Simulation summary

With r2SCAN+SOC, we obtain for HfRhAl(0 1 0) (space group Pnma, orthorhombic) (8.5 Å thin film) a work function Φ of 4.49 eV.
Calculations on the (001) surface of LaNiGe2 (space group Pnma) (15.7 Å film) with vdW-DF2 yield a work function Φ of 4.04 eV.
With DFT (LDA), we obtain for Mg₄Pd₂GaAl(112̄0) (space group P6̄m2, hexagonal) (10.9 Å thin film) a work function Φ of 4.38 eV.
With DFT-r2SCAN, we obtain for a (001)-oriented film of Ba₂Sr₂Zn (thickness ≈ 13 Å, indices referred to the ordered cell) a work function Φ of 2.80 eV.